First-principles data

Q: What does HSE06 ΔSCF on r²SCAN+rVV10 geometries give for an O atom (in C3H9HfNO; bonded to H and Hf) of the adsorbed product of the step (O)2Hf(NEtMe)2* + H2O → (O)2Hf(NEtMe)(OH)* + HNEtMe (earlier: Hf(NEtMe)4 binds at O-H and loses NEtMe as HNEtMe, then the grafted group loses NEtMe as HNEtMe to another O-H) on amorphous SiO2 with a surface OH density of 4.1 nm⁻² (0.69 nm⁻² coverage) (remark: its lab check passed, but had no case like this; one small patch, and a learned potential made the glass; the surface is metastable, as it has a lower form; the product may have lower forms)?
A: The binding energy Eb of the oxygen 1s level with respect to the vacuum level of the surface without adsorbates (calibrated to one measured line) is 537.37 eV and the oxygen 1s core-electron binding energy shift (ΔCEBE) from the same level in the substrate is -0.80 eV.

Task: estimate the r²SCAN-D4/SMD//B3LYP-D4 result for hydrolysis of Si(OSiH3)F2–OSiH3 (a cluster mimicking SiO2) at the Si–O bond promoted by HF(aq) (explicit solvation by 3 further H2O, 1 mol dm⁻³ etchant, by an associative mechanism) (remark: this method missed its lab check).
Answer: G_rel of the reactant complex (RC) at 25 °C, with the infinitely separated reactants set to zero 31.3 kJ/mol, ΔG‡(TS1) vs. separated reactants (Si–O formation, 25 °C) 46.6 kJ/mol, ΔG of the first intermediate (adduct) vs. separated reactants at 25 °C 33.8 kJ/mol, ΔG‡ of TS2 (2 H transfers) measured from the separated reactants at 25 °C 53.0 kJ/mol, G_rel of intermediate 2 (adduct, 25 °C, reference: reactants at infinite separation) 31.9 kJ/mol and Int3 adduct free energy vs. free reactants (25 °C) 54.6 kJ/mol

Q: What does HSE06 give for F on the N site in c-BN (q = +2)?
A: The isotropic on-site force constant of F is 9.6 eV/Å².

Task: estimate the HSE06+rVV10 on r²SCAN+rVV10 geometries result for lone magnesium adatom on suspended monolayer 1H-WSe2 with one W vacancy and its entire first Se coordination shell of six atoms also vacant (adatom at its adsorption site, supercell with 74 sheet atoms).
Answer: E_HOMO − E_vac (atom side) -5.63 eV and ε_LUMO relative to E_vac on the atom's side -5.11 eV

Task: estimate the r²SCAN+rVV10 result for the reaction Ga* + 3 F* + Ga(NMe2)3(g) → Ga vacancy + GaF2(NMe2)(g) + GaF(NMe2)2(g) at a top Ga atom (originally bonded to 5 F) on 5-fold site on the GaF3(01-12) surface (2.01 nm² surface cell) (remark: this method missed its lab check on which materials etch).
Answer: overall energy of reaction per atom etched 4.26 eV

Q: What does r2SCAN give for a Ga atom (bonded to 4 O; 3.73 Å from the defect) at an O vacancy (charge 0; the missing O was bonded to 1 In, 2 Ga and 1 Zn; nearest metals In at 1.4 Å, Ga at 1.8 Å, Zn at 2.5 Å, Ga at 2.5 Å and Ga at 3.5 Å) in amorphous In-Ga-Zn oxide (In:Ga:Zn = 1:2:1) (remark: not checked against measurements; a learned potential made the glass; with the core hole its sign may differ)?
A: The Ga 1s XPS binding energy shift (initial-state approximation) referenced to the mean of all Ga sites in the defect-free film is -0.06 eV and the initial-state contribution to the Ga 1s binding energy shift, referenced to the same atom with no defect present is 0.05 eV.

Task: estimate the LAK result for Mg (space group I4/mmm) (remark: not checked against measurements; the lattice has imaginary phonons at 295 K in one or more functionals).
Answer: ρ₀λ product along a (constant mean free path approximation) 8.23 ×10⁻¹⁶ Ω m², product of bulk resistivity and electron mean free path for current along c, with constant mean free path 8.28 ×10⁻¹⁶ Ω m² and ρλ averaged over directions at constant λ 8.25 ×10⁻¹⁶ Ω m²

Q: What does PBEsol give for the A-type step on the (111) surface of NiSi2 (CaF2-type, unreconstructed vicinal (223), 15.4 Å wide terraces terminated by a complete Si-Ni-Si trilayer, stoichiometric monolayer-high step, lowest-energy edge (PBEsol, midpoint of the chemical potential range), least coordinated atom Si (CN = 5)) (remark: the same calculation in r2SCAN+rVV10 missed its lab check)?
A: The step energy per repeat unit along the edge is 741 meV and the step energy per unit length is 194.3 meV/Å.

Q: What does ωB97X-D3(BJ) give for gaseous FeBr(CO) (name: bromo(carbonyl)iron)?
A: The zero-point vibrational energy (ZPVE) is 0.229 eV, the lowest harmonic vibrational frequency is 32 cm⁻¹ and the highest vibrational frequency in the harmonic approximation is 2139 cm⁻¹.

Task: estimate the r²SCAN+rVV10//rev-vdW-DF2 result for the Mo(CO)4* fragmentation step giving Mo(CO)3* + CO* on an Mo(111) slab (remark: this method puts whole depositions too far uphill).
Answer: reaction energy for separately adsorbed reactants and products -0.11 eV

Task: estimate the rev-vdW-DF2 on r²SCAN+rVV10 geometries result for one NO molecule in amorphous hydrogenated carbon (a-C:H) containing 36 at.% hydrogen (C96H54 model) (min.-energy site, 1 cell, d(center–nearest atom) = 2.57 Å in pristine glass, min. contact d(O···H) = 2.45 Å) (remark: not checked against measurements; the glass is a bond-switching model; the search can miss sites where the gas takes an electron or reacts).
Answer: gas insertion energy E_ins (w.r.t. the free gas, negative for binding) -0.45 eV

Task: estimate the ωB97X-D3(BJ) result for gaseous TaClBr2⁻ (quartet, anion of: dibromochlorotantalum).
Answer: Hirshfeld charge on Ta 0.04 e, Hirshfeld charge on Cl -0.34 e, charge on each bromine atom by Hirshfeld partitioning -0.35 e, Ta Hirshfeld spin population 2.65, Cl Hirshfeld spin population 0.11 and Hirshfeld Nα − Nβ for each Br atom 0.12

Task: estimate the TASK result for an N vacancy near the heterointerface of Al0.25Ga0.75N grown pseudomorphically on GaN(0001) (4.2 Å into the GaN from interface 1 (Ga-face (0001) GaN against Al0.25Ga0.75N), site bonded to 4 Ga) (remark: one site in one model; the same calculation in HSE06 missed its lab check).
Answer: U_eff = E(q+1) + E(q−1) − 2E(q) at q = +2 -0.17 eV, U_eff = E(q+1) + E(q−1) − 2E(q) at q = +1 2.80 eV and U_eff = E(q+1) + E(q−1) − 2E(q) at q = 0 0.04 eV

Task: estimate the B2GP-PLYP-D3(BJ)//ωB97X-D3(BJ) result for gaseous Fe(C4H6)(CO)3 (name: (butadiene)tricarbonyliron) (remark: not checked against measurements).
Answer: VIE 8.83 eV and adiabatic ionization potential 8.40 eV

Task: estimate the r²SCAN-D4/SMD//B3LYP-D4 result for the cleavage of the Ge–Si bond by aqueous HF2⁻ in the GeH(SiH3)(OH)-SiH3 cluster model of SiGe (adduct-free direct pathway, 1 M etchant, 3 added explicit waters) (remark: this method missed its lab check).
Answer: G_rel of the reactant complex (RC) at 25 °C, with the infinitely separated reactants set to zero 13.3 kJ/mol, Gibbs free energy of the transition state (Ge–F formation, Ge–Si cleavage and H transfer) relative to the separated reactants at 25 °C 134.3 kJ/mol and relative free energy of the product complex (PC) at 25 °C, with the sum of the isolated reactants set to zero -7.5 kJ/mol

Q: What does ωB97M-V/SMD//B3LYP-D4 give for the cleavage of the Al–O bond by HCl in water for the Al(OH)F(H2O)-OAl(OH)2(H2O) cluster model of Al2O3 (3 extra explicit H2O, [preassociated etchant] = 1 M, via initial coordination of the entering group to the metal) (remark: this method missed its lab check; the metal has fewer neighbors than in many solids, so may react far more easily than its film; the metal may hold too few waters; ωB97M-V's barriers on metals are below measured ones; forms with a further bridge, which can be much lower, were left out)?
A: The ΔE‡_elec(gas) contribution to ΔG‡ (25 °C) is 67.5 kJ/mol, the continuum solvation component of the Gibbs free energy barrier at 25 °C is 6.0 kJ/mol, the zero-point component ΔE_ZPE of the Gibbs activation energy at 25 °C is -0.7 kJ/mol, the thermal correction to ΔH‡ at 25 °C (ZPE not included) is -2.0 kJ/mol and the −TΔS‡ at 25 °C is 3.3 kJ/mol.